First-principles data

The reaction Mo(PhEt)2 → Mo(PhEt)* + PhEt (Mo(PhEt)2 = bis(ethylbenzene)molybdenum) on α-cristobalite SiO2(101) with 4.9 Q³ silanols per nm² (1.63 nm² surface unit cell) was studied in ωB97M-V//r2SCAN+rVV10 (remark: r2SCAN+rVV10 missed its lab check on barriers; a lower path may exist; the products lie above the transition state), where its activation barrier from the adsorbed state equals 2.65 eV and its E_TS relative to the separated reactants equals 1.54 eV.
Tricarbonyl(trimethylenemethane)ruthenium adsorbed on a full inhibitor layer of 2,2,6,6-tetramethyl-3,5-heptanedione (enol) (bound by Hthd → C11H19O2* + ½ H2; 1.3 per nm²), less one molecule per cell, on clean Cu(111) surface (1.48 nm² surface unit cell) was studied in transition-state theory on rev-vdW-DF2//r2SCAN+rVV10 (remark: not checked against measurements; the inhibitors move aside, over an unknown barrier; with estimated vibrations), where its decadic logarithm of the molecular desorption rate constant in s⁻¹ at 150 °C equals 9.9, its decadic logarithm of the molecular desorption rate constant in s⁻¹ at 250 °C equals 11.5 and its decadic logarithm of the molecular desorption rate constant in s⁻¹ at 350 °C equals 12.5.
Within transition-state theory on optB88-vdW//r2SCAN+rVV10, the reaction Si-H* + RuO4 → Si-(RuO4·H)* on H-terminated 4H-SiC(0001) (one H per surface Si atom) (in-plane cell area 0.98 nm², pressure of the gas 10 Pa) (remark: r2SCAN+rVV10 missed its lab check on sticking probabilities; on the hexagonally stacked one of this polytype's two terraces; with estimated vibrations) is found to have an Arrhenius activation energy E_a with the adsorbed state as initial state, T = 250 °C of 0.43 eV, a log10 of the first-order rate constant for reaction of the adsorbed species, in s⁻¹, at 250 °C of 7.9, a log10 of the backward rate constant (s⁻¹) at 250 °C of -12.4 and a log10 of the reactive uptake coefficient at 250 °C of -4.8.
Within transition-state theory on HSE06-D3(BJ)//r2SCAN+rVV10, H2 adsorbed on amorphous MoO3 with 4.1 OH per nm² (a model of molybdenum's native oxide), carrying the product of O-H* + Ru(dmpd)2 → O-Ru(dmpd)* + Hdmpd (1.46 nm² surface unit cell) (remark: not checked against measurements; one patch of a glass that a learned potential made; the precursor's own reaction is doubtful) is found to have a decadic logarithm of the molecular desorption rate constant in s⁻¹ at 150 °C of 12.6, a decadic logarithm of the molecular desorption rate constant in s⁻¹ at 250 °C of 12.8, a decadic logarithm of the molecular desorption rate constant in s⁻¹ at 350 °C of 12.9 and a decadic logarithm of the molecular desorption rate constant in s⁻¹ at 450 °C of 13.0.